First-principles data

La2AlSi [#26] was studied in DFT (r2SCAN), where its average partial charge on lanthanum by Bader partitioning equals 1.20 e, its average partial charge on aluminum by Bader partitioning equals -0.25 e and its average partial charge on silicon by Bader partitioning equals -2.16 e. Au4GeBi [F-43m] was studied in DFT (r2SCAN), where its average partial charge on gold by Bader partitioning equals -0.23 e, its average partial charge on germanium by Bader partitioning equals 0.31 e and its average partial charge on bismuth by Bader partitioning equals 0.63 e. Within DFT (r2SCAN), LaSc2Ni9 [#166] is found to have an average partial charge on lanthanum by Bader partitioning of 1.35 e, an average partial charge on scandium by Bader partitioning of 1.54 e and an average partial charge on nickel by Bader partitioning of -0.49 e. Within DFT (r2SCAN), YSc2Cu9 [#166] is found to have an average partial charge on yttrium by Bader partitioning of 1.72 e, an average partial charge on scandium by Bader partitioning of 1.52 e and an average partial charge on copper by Bader partitioning of -0.53 e. ScPt3Zn2 [#123] was studied in DFT (r2SCAN), where its average partial charge on scandium by Bader partitioning equals 1.63 e, its average partial charge on platinum by Bader partitioning equals -0.97 e and its average partial charge on zinc by Bader partitioning equals 0.64 e. La5MgIn3 [P63/mcm] was studied in DFT (r2SCAN), where its average partial charge on lanthanum by Bader partitioning equals 0.99 e, its average partial charge on magnesium by Bader partitioning equals 0.21 e and its average partial charge on indium by Bader partitioning equals -1.72 e. Within DFT (r2SCAN), SrHfPt2 [P4/mmm] is found to have an average partial charge on strontium by Bader partitioning of 1.31 e, an average partial charge on hafnium by Bader partitioning of 1.90 e and an average partial charge on platinum by Bader partitioning of -1.60 e. Rb2KScF6 [P21/c] was studied in DFT (r2SCAN), where its average partial charge on rubidium by Bader partitioning equals 0.91 e, its average partial charge on potassium by Bader partitioning equals 0.89 e, its average partial charge on scandium by Bader partitioning equals 2.23 e and its average partial charge on fluorine by Bader partitioning equals -0.82 e. MoPd5Ag2 [#139] was studied in DFT (r2SCAN), where its average partial charge on molybdenum by Bader partitioning equals 1.07 e, its average partial charge on palladium by Bader partitioning equals -0.24 e and its average partial charge on silver by Bader partitioning equals 0.07 e. Within DFT (r2SCAN), Li16Nb2ON8 [#148] is found to have an average partial charge on lithium by Bader partitioning of 0.86 e, an average partial charge on niobium by Bader partitioning of 2.15 e, an average partial charge on oxygen by Bader partitioning of -1.76 e and an average partial charge on nitrogen by Bader partitioning of -2.04 e. Within DFT (r2SCAN), CaLa3Mg2 [#123] is found to have an average partial charge on lanthanum by Bader partitioning of 0.31 e and an average partial charge on magnesium by Bader partitioning of -0.79 e. Within DFT (r2SCAN), Zr2In5 [#127] is found to have an average partial charge on zirconium by Bader partitioning of 1.04 e and an average partial charge on indium by Bader partitioning of -0.42 e.